Q: What does r2SCAN+rVV10 give for the reaction Ru(cymene)(chd) → Ru(cymene)* + chd* (Ru(cymene)(chd) = (1,3-cyclohexadiene)(p-cymene)ruthenium) at a full inhibitor layer of bis(dimethylamino)dimethylsilane (bound by SiMe2(NMe2)2 → SiC4H12N* + C2H6N*; 1.1 per nm²), less one molecule per cell, on clean (100) surface of TiN (1.78 nm² cell)?
A: The Bader charge of the reacting Ti atom at the transition state is 1.82 e, the Bader charge of the reacting N atom at the transition state is -1.66 e and the Bader charge of the reacting Ru atom at the transition state is -0.07 e.